Calculated properties

amorphous SiO2 with 4.1×10¹⁴ OH/cm², reaction [C5H13O2Si]* + Ru(chd)(CO)3 → [C5H13O2Si]Ru(chd)(CO)2* + CO (Ru(chd)(CO)3 = tricarbonyl(1,3-cyclohexadiene)ruthenium) at a full inhibitor layer of trimethoxy(propyl)silane (bound by Si(nPr)(OMe)3 + H* → SiC5H13O2* + CH4O; 2.8 per nm²), 1.45 nm² surface unit cell, gas-phase pressure of 10 Pa
functional: transition-state theory on rev-vdW-DF2//r2SCAN+rVV10
remark: not checked against measurements; an unconfirmed saddle; one patch of a glass that a learned potential made; the slab has a lower form; with estimated vibrations
Arrhenius activation energy at 250 °C, relative to the adsorbed state: 2.02 eV
log k (base 10, k in s⁻¹) for the surface reaction from the adsorbed state at 250 °C: -5.5
log10(k_rev/s⁻¹) at 250 °C: 8.3
lg of the reactive collision probability at the surface at 250 °C: -19.6

bare Ru(0001), reaction Hf(NMe2)4 → C8H23HfN4* + H* (by C-H scission; Hf(NMe2)4 = tetrakis(dimethylamido)hafnium) at a full inhibitor layer of CF3COOH (bound by CF3COOH → C2O2F3* + ½ H2; 6.3 per nm²), less one molecule per cell,, 1.57 nm² cell, gas at 10 Pa
functional: transition-state theory on rev-vdW-DF2//r2SCAN+rVV10
remark: not checked against measurements; the adsorbed precursor is ionized, so this holds only at about one per cell; with estimated vibrations
Arrhenius activation energy at 250 °C, relative to the adsorbed state: 1.19 eV
log k (base 10, k in s⁻¹) for the surface reaction from the adsorbed state at 250 °C: -2.8